Computed values

Calculations on rhombohedral Zr₄N₃ (R3m) (+1.6% biaxial strain in the (0001) plane) with MACE-MPA-0 (machine-learned potential) yield an atomic volume of 14.3 Å3/atom.
With HSE06, we obtain for cubic WPt₃ (Pm3̄n) an atomic volume of 15.5 Å3/atom.